At the r2SCAN+rVV10 level, bis(ethylcyclopentadienyl)ruthenium adsorbed on a full inhibitor layer of butylamine (bound by BuNH2 → C4H10N* + ½ H2; 6.1 per nm²), less one molecule per cell, on bare copper(111) (supercell area of 1.48 nm²) shows a shortest distance from the molecule's H to an inhibitor's H of 1.97 Å, a height of the precursor's Ru above the undisturbed layer's top heavy atom of 2.9 Å and a net Bader charge of the adsorbed molecule of 0.00 e.